Simulation summary

When a Pbcn Hf0.5Zr0.5O2 (100) slab in vacuum (6 cation layers) (indexed on a 4.9 × 5.7 × 5.2 Å cell, Hf and Zr in alternate planes, with 1 H2O taken up on each face per 30 Å² cell) is calculated with PBEsol on r²SCAN+rVV10 geometries (remark: the same calculation in r2SCAN+rVV10 missed its lab check), the surface formation energy (mean of both faces, relative to the crystal and free H2O at 0 K) is 0.9 J/m2 and the energy of adsorption on the initially bare film, per H2O (negative when energetically favoured) is -1.865 eV.

We ran PBEsol on r²SCAN+rVV10 geometries on a substrate-free ZrO2 film 8 cation layers thick, cut parallel to the (112) plane of the tetragonal P42/nmc crystal (indexed on a 3.6 × 3.6 × 5.2 Å cell, with 4 H2O taken up on each face per 37 Å² cell) (remark: the same calculation in r2SCAN+rVV10 missed its lab check; it may have no barrier to the lower form; only metastable) and found that its surface formation energy (mean of both faces, relative to the crystal and free H2O at 0 K) is -0.6 J/m2 and its energy of adsorption on the initially bare film, per H2O (negative when energetically favoured) is -1.290 eV.